InAl3P4 (P-43m), Pd on In's site, an ordered alloy by r2SCAN (remark: this charge state isn't settled) → nearest-neighbour distance dNN of Pd (neighbour: P), charge +1 2.35 angstrom, distance of the Pd atom from the lattice site, charge +1 0.16 angstrom, nearest-neighbour distance dNN of Pd (neighbour: P), charge 0 2.39 angstrom, distance of the Pd atom from the lattice site, charge 0 0.01 angstrom, nearest-neighbour distance dNN of Pd (neighbour: P), charge -1 2.38 angstrom, distance of the Pd atom from the lattice site, charge -1 0.13 angstrom
Al1 Ga3 P4 (P-43m), Pd_Al, ordered alloy by r2SCAN (remark: this charge state isn't settled) → nearest-neighbour distance dNN of Pd (neighbour: P), charge +1 2.31 angstrom, distance of the Pd atom from the lattice site, charge +1 0.22 angstrom, nearest-neighbour distance dNN of Pd (neighbour: P), charge 0 2.37 angstrom, distance of the Pd atom from the lattice site, charge 0 0.01 angstrom, nearest-neighbour distance dNN of Pd (neighbour: P), charge -1 2.34 angstrom, distance of the Pd atom from the lattice site, charge -1 0.14 angstrom